Simulation summary

1. KSeH in P2<sub>1</sub>/m: r2SCAN+rVV10 formation energy -0.82 eV per atom [expt.: KSeH (R-3m): formation enthalpy -0.518 eV/atom]
2. TlLu(CO<sub>3</sub>)<sub>2</sub> in C2/c: r2SCAN meta-GGA mean Tl Bader volume 28.7 Å^3, mean Lu Bader volume 12.1 Å^3, mean C Bader volume 3.2 Å^3, mean O Bader volume 15.5 Å^3